DFT results

Compound, Symmetry, System, Functional, Remark, "Change in relaxed work of separation per Bi atom (bulk-to-surface segregation energy, negative if embrittling) [eV]", Relative change in relaxed W_sep vs. the pure crystal [%], Griffith work of fracture after relaxation (both fracture surfaces together) [J/m2]
cubic elemental silicon, Fd-3m, "cleavage through a sheet of Bi on Si sites in the (111) plane, Bi areal density 1.95 nm⁻², i.e. 1 per 4 in-plane primitive cells, uncharged cell, interlayer spacing 2.36 Å at the cut", PBEsol on rescaled r²SCAN geometries, "not checked against measurements; may be of another magnetic state; may depend on the slab's thickness; less certain, as the guest may lift the face's reconstruction", -1.80, -19.9, 2.27